DFT results

| crystal | system | method | remark | result |
|---|---|---|---|---|
| Si(100)-(2×1), with one H on each dimer atom | reaction Si-H* + Sn(NMe2)4 → Si-Sn(NMe2)3* + HNMe2 (ligand exchange on a hydrogen-ended surface), 1.18 nm² cell | HSE06-D3(BJ)//r²SCAN+rVV10 | not checked against measurements | energy of adsorption before reaction, with negative values for bound states -0.80 eV; E(separated products) − E(separated reactants) -1.15 eV; E_rxn at the most stable site found (separated products vs. separated reactants) -1.42 eV; E_rxn with the gaseous product still adsorbed, relative to the separated reactants -1.52 eV; desorption energy of the volatile product 0.37 eV |
| (101)-oriented α-cristobalite SiO2 with 4.9 single surface silanol groups per square nanometer | etch step (*O)3Ti(OH) + HF(g) → (*O)3TiF + H2O(g) (HF replacing OH; Ti in place of the reacting Si atom), 1.63 nm² slab model | r²SCAN+rVV10 | not checked against measurements; a lower adsorbed state, with the proton already passed, may exist | energy change on adsorption of the intact reactant (negative if bound) -0.66 eV |